Calculated properties

InCuIr2Hf3Sb2 [Imm2], (1 0 0) face by DFT (PBEsol) => surface energy per unit area 1.88 J m-2
Cu4Os2Ba2As3P2 [I4/mmm] by DFT (r2SCAN) => ΔH_f -0.55 eV/atom
InZn12Cs7Se16 [P1], (-1 1 1) face by r2SCAN+rVV10 => surface energy per unit area 0.37 J m-2
Zn2Pt5Hf [I4/mmm] by DFT (r2SCAN) => volume per atom 15.2 Å^3/atom